First-principles data

r²SCAN run on Si dangling bond back-bonded to one Ge, one O and one Si near the interface of HfO2/SiO2 on Si0.5Ge0.5(001) pseudomorphically strained to Si, 0.7 Å into the Si0.5Ge0.5 from interface 1, the upper (001) face of Si0.5Ge0.5 against SiO2, total charge +1, reaction: Si-H + H on an anion → bare Si + H2 (remark: one path at one site in one model; the same calculation in HSE06 missed its lab check) finished: E(initial) − E(neutral DB) − E(H2, gas) − E(hole at Si0.5Ge0.5 VBM) = 0.38 eV, transition state (TS) energy with the zero set at the non-interacting neutral dangling bond, gas-phase H2 and Si0.5Ge0.5 valence-band-edge hole = 0.57 eV, EFS relative to isolated DB⁰ + H2(g) + h⁺ at the Si0.5Ge0.5 VBM = 0.29 eV